Mo2W (P-3m1) (+2.4% biaxial strain parallel to (0001)) was studied in EAM (force field), where its total energy per atom referenced to zero strain equals 26.92 meV/atom and its ⟨σ∥⟩ (tension positive) equals 11.26 GPa.
baddeleyite (O2Zr) (+0.8% biaxial strain parallel to (100)) was studied in rigid-ion Morse (force field), where its total energy per atom referenced to zero strain equals 2.291 meV/atom and its ⟨σ∥⟩ (tension positive) equals 3.797 GPa.
rock-salt LiCl (Fm-3m) (+1.6% uniaxial strain along [001], other dimensions held) was studied in PET-OMat-S (machine-learned potential), where its total energy per atom referenced to zero strain equals 0.661 meV/atom and its axial stress under uniaxial loading (tensile positive) equals 0.744 GPa.
Within PBEsol, gamma-BrCu ([111] axis strained by +2%, remaining dimensions unchanged) is found to have a total energy per atom referenced to zero strain of 1.125 meV/atom.
h-BN (-2% biaxial strain parallel to (0001)) was studied in LDA, where its total energy per atom referenced to zero strain equals 27.77 meV/atom and its ⟨σ∥⟩ (tension positive) equals -25.73 GPa.
In2GaP3 (I-4m2) (-3% biaxial strain in the (001) plane) was studied in r2SCAN, where its total energy per atom referenced to zero strain equals 15.64 meV/atom and its ⟨σ∥⟩ (tension positive) equals -3.608 GPa.
Within rev-vdW-DF2, WMoO6 (Pm) (-1% biaxial strain in the (001) plane) is found to have a total energy per atom referenced to zero strain of 2.579 meV/atom and a ⟨σ∥⟩ (tension positive) of -3.196 GPa.
Ag2TaNbO6 (R3) (-1% biaxial strain in the (0001) plane) was studied in rev-vdW-DF2, where its total energy per atom referenced to zero strain equals 1.903 meV/atom and its ⟨σ∥⟩ (tension positive) equals -2.520 GPa.
Within MACE-MPA-0+D3(BJ) (machine-learned potential), AlO3Y (R32) (uniaxial strain ε = -2% along [0001]) is found to have a total energy per atom referenced to zero strain of 2.439 meV/atom and an axial stress under uniaxial loading (tensile positive) of -3.320 GPa.
ordered Sb2S1.5Se1.5 (Pmc2_1) ([001] axis strained by +3.6%, remaining dimensions unchanged) was studied in MACE-MPA-0+D3(BJ) (machine-learned potential), where its total energy per atom referenced to zero strain equals 3.322 meV/atom and its axial stress under uniaxial loading (tensile positive) equals 1.061 GPa.
Within PET-OMat-S (machine-learned potential), rhombohedral BiFeO3 (-3% biaxial strain parallel to (0001)) (remark: not the ground state) is found to have a total energy per atom referenced to zero strain of 21.93 meV/atom and a ⟨σ∥⟩ (tension positive) of -9.324 GPa.
In2GaAs3 (P63mc) (-1% biaxial strain in the (0001) plane) was studied in PBEsol+D3(BJ), where its total energy per atom referenced to zero strain equals 2.410 meV/atom and its ⟨σ∥⟩ (tension positive) equals -1.381 GPa.